DFT results

Calculations on the etch reaction MgF2(s) + 2 CO(g) → MgF2(CO)2(g) of bulk MgF2 (P42/mnm) with HSE06-D3(BJ)//r2SCAN+rVV10 (remark: only r2SCAN+rVV10 has a lab check's verdict) yield an energy change of the overall reaction per etched atom of 3.39 eV.